{"formula": "YLi₃B₂N₄", "sg": "No. 164", "xc": "r²SCAN", "ΔHf [eV/atom]": -1.18}
{"formula": "Al2GeO5", "sg": "C2/c", "xc": "r²SCAN", "ΔHf [eV/atom]": -2.73}
{"formula": "MoVLiO₆", "sg": "No. 8", "xc": "r²SCAN", "ΔHf [eV/atom]": -2.32}
{"formula": "TiO₂(B)", "sg": "No. 12", "xc": "r2SCAN+U+rVV10", "ΔHf [eV/atom]": -3.29, "experiment": "TiO2 (phase not stated): formation enthalpy = -218 kcal/mol (291 K, crystalline)"}
{"formula": "Hf3Ti5Al", "sg": "P-62c", "xc": "r²SCAN", "ΔHf [eV/atom]": -0.08}
{"formula": "Cs8(SH)4(SeH)3(OH)", "sg": "Pm", "case": "no spin", "xc": "r2SCAN+rVV10", "ΔHf [eV/atom]": -0.98}
{"formula": "GaHf₃Si₂", "sg": "No. 63", "xc": "r²SCAN", "ΔHf [eV/atom]": -0.79}
{"formula": "TaF₄", "sg": "No. 139", "xc": "r2SCAN+D4", "ΔHf [eV/atom]": -3.24}